Ca1 Nb2 Se4 (100) surface (Pbcn, orthorhombic)
functional: DFT (r2SCAN)
remark: may be polar
specific surface energy: 1.01 J/m²

Na1 Pd3 Si2 (101) surface (Imma, orthorhombic)
functional: DFT (r2SCAN)
specific surface energy: 1.25 J/m²